| compound | space group | theory | result |
|---|---|---|---|
| Au2Be | I4/mmm | r²SCAN | V_zz(Be) -0.01 ×10²¹ V/m² |
| Mg4Ag5Sn | P4/mmm | r²SCAN | N(E_F) 0.25 per eV per atom |
| BaPa4O10 | R-3m | HSE | calculated minimum direct energy gap 0.75 eV |
| Zr2CuIn | P4/mmm | r²SCAN | interband contribution to ε_2 at 0.5 eV 68; interband contribution to ε_2 at 0.75 eV 62; interband contribution to ε_2 at 1 eV 41; interband contribution to ε_2 at 1.25 eV 36; interband contribution to ε_2 at 1.5 eV 23; interband contribution to ε_2 at 2 eV 14 |